an In vacancy near the interface of amorphous Al2O3 on bixbyite In2O3(001) (3.7 Å into the bixbyite In2O3 from interface 1) was studied in HISS (remark: one site in one model; shallow levels aren't counted), where its equilibrium charge state (E_F at the VBM of bixbyite-phase In2O3) equals 1 e and its ground-state defect charge q for ε_F at the conduction-band minimum of In2O3 (bixbyite) equals -3 e.